{"formula": "Rb2GeCl4", "sg": "P21212", "xc": "derived from HSE06, and from the study of self-trapping (r²SCAN+rVV10, with the carrier's self-interaction removed)", "calculated band gap minus the self-trapped hole level depth [eV]": 1.87}
{"formula": "K2SnO3", "sg": "Pnma", "xc": "derived from HSE06, and from the study of self-trapping (r²SCAN+rVV10, with the carrier's self-interaction removed)", "calculated band gap minus the self-trapped hole level depth [eV]": 2.18}
{"formula": "cesium pertechnetate (CsTcO4)", "sg": "Pnma", "xc": "derived from HSE06, and from the study of self-trapping (r²SCAN+rVV10, with the carrier's self-interaction removed)", "calculated band gap minus the self-trapped hole level depth [eV]": 3.14}
{"formula": "Cs2CaGeCl6", "sg": "Fm-3m", "xc": "derived from HSE06, and from the study of self-trapping (r²SCAN, with the carrier's self-interaction removed)", "calculated band gap minus the self-trapped hole level depth [eV]": 2.53}
{"formula": "Li7CuF8", "sg": "Fm-3m", "xc": "derived from HSE06, and from the study of self-trapping (r²SCAN, with the carrier's self-interaction removed)", "calculated band gap minus the self-trapped hole level depth [eV]": 0.73}
{"formula": "Na3Ge3TaSi2O14", "sg": "P321", "xc": "derived from HSE06, and from the study of self-trapping (r²SCAN, with the carrier's self-interaction removed)", "calculated band gap minus the self-trapped hole level depth [eV]": 1.52}
{"formula": "SrCa(O2)(OH)2", "sg": "P2/m", "xc": "derived from HSE06, and from the study of self-trapping (r²SCAN+rVV10, with the carrier's self-interaction removed)", "calculated band gap minus the self-trapped hole level depth [eV]": 1.90}
{"formula": "Cs2TcO3F3", "sg": "P63mc", "xc": "derived from HSE06, and from the study of self-trapping (r²SCAN+rVV10, with the carrier's self-interaction removed)", "calculated band gap minus the self-trapped hole level depth [eV]": 2.06}
{"formula": "cesium sodium indium chloride (Cs2NaInCl6)", "sg": "Fm-3m", "xc": "derived from HSE06, and from the study of self-trapping (r²SCAN+rVV10, with the carrier's self-interaction removed)", "calculated band gap minus the self-trapped hole level depth [eV]": 2.04}
{"formula": "Rb2PdH4", "sg": "P42/mnm", "xc": "derived from HSE06, and from the study of self-trapping (r²SCAN, with the carrier's self-interaction removed)", "calculated band gap minus the self-trapped hole level depth [eV]": 2.13}
{"formula": "cadmium telluromolybdate (CdMoTeO6)", "sg": "P-421m", "xc": "derived from HSE06, and from the study of self-trapping (r²SCAN+rVV10, with the carrier's self-interaction removed)", "calculated band gap minus the self-trapped hole level depth [eV]": 2.84}
{"formula": "Ca10(O2)(PO4)6", "sg": "P-3", "xc": "derived from HSE06, and from the study of self-trapping (r²SCAN, with the carrier's self-interaction removed)", "calculated band gap minus the self-trapped hole level depth [eV]": 1.88}
{"formula": "Na2GeO3", "sg": "Cmc21", "xc": "derived from HSE06, and from the study of self-trapping (r²SCAN, with the carrier's self-interaction removed)", "calculated band gap minus the self-trapped hole level depth [eV]": 2.93}
{"formula": "LiLa4AlO8", "sg": "Cmmm", "xc": "derived from HSE06, and from the study of self-trapping (r²SCAN, with the carrier's self-interaction removed)", "calculated band gap minus the self-trapped hole level depth [eV]": 2.05}
{"formula": "K2SnCl4·H2O", "sg": "Pnma", "xc": "derived from HSE06, and from the study of self-trapping (r²SCAN+rVV10, with the carrier's self-interaction removed)", "calculated band gap minus the self-trapped hole level depth [eV]": 2.15}